an O vacancy with added N near the interface of amorphous SiO2 on amorphous InGaZnO4, 2.2 Å into the amorphous InGaZnO4 from interface 2 by HSE06 (remark: one site in one model; the glass itself may hold the carrier; this method missed its lab check) → trap energy ET − EV for the 0/-1 transition, with respect to the a-InGaZnO4 valence band 2.18 eV
O vacancy with added S near the amorphous HfO2/amorphous InGaZnO4 interface, 5.7 Å into the amorphous HfO2 from interface 1 by r2SCAN (remark: one site in one model; one charge is only metastable; the defect moves or rebonds away from this site; includes a wider rearrangement of the stack; the same calculation in HSE06 missed its lab check) → trap energy ET − EV for the +1/0 transition, with respect to the a-InGaZnO4 valence band 1.57 eV